DFT results

| crystal | symmetry | system | theory | result |
|---|---|---|---|---|
| Al2NbTi | P4/mmm, No. 123 | spin-orbit: if heavy | r2SCAN with the coupling to phonons | Sommerfeld coefficient γ in r2SCAN, with any correction for spin-orbit coupling 7.54 mJ/(mol K²) |
| BiInPt5 | P4/mmm, No. 123 | - | r2SCAN, intrinsic part, bands filled at 300 K | spin Hall conductivity in r2SCAN 28 ħ/e S/cm; spin Hall conductivity in r2SCAN with the spin along its own flow 25 ħ/e S/cm |
| MgKBr3 | Pnma, No. 62 | - | r2SCAN+rVV10 | calculated band gap 4.38 eV |
| Sn4SbPTe4 | C2/m, No. 12 | (201) surface | r²SCAN | surface energy 0.24 J/m2 |
| Na3Pd | Pnma | - | r²SCAN | density 2.84 g/cm³; energy above competing phases 57 meV/atom; cohesive energy 1.85 eV/atom; states at Fermi level 0.31 per eV per atom |
| wurtzite AlP | P63mc | (10-13) surface | r2SCAN+rVV10 | surface energy 1.31 J/m2 |
| TeSeO4 | P42/m, No. 84 | - | r2SCAN+rVV10 | formation energy -0.94 eV/atom |
| Sn2Ag2Pt4Ni4Y5Lu5Sb8 | I-4, No. 82 | temperature: 300 | Boltzmann equation in PET-MAD, on a structure that the potential relaxed and DFT didn't | mean lattice thermal conductivity at 300 K by the Boltzmann equation in a learned potential 1.82 W/(m K); lattice thermal conductivity in its best direction at 300 K by the Boltzmann equation in a learned potential 1.96 W/(m K); lattice thermal conductivity in its worst direction at 300 K by the Boltzmann equation in a learned potential 1.74 W/(m K); ratio of the best direction's lattice thermal conductivity to the worst's at 300 K by the Boltzmann equation in a learned potential 1.13; mean lattice thermal conductivity with one isotope of each element at 300 K by the Boltzmann equation in a learned potential 1.82 W/(m K); mean width of the phonons, as a share of their frequency, at 300 K by the Boltzmann equation in a learned potential 1.20 % |